Compound & Symmetry & Method & Remark & Energy relative to the composition-weighted average of LaPt4CuAl2 and LaPt4CuGa2 in their R-3m forms [meV/atom] \\
\hline
LaPt4CuAlGa & P2/m, #10 & OFR2 & doubtful: it includes the strain energy of another functional's geometry & -0.894 \\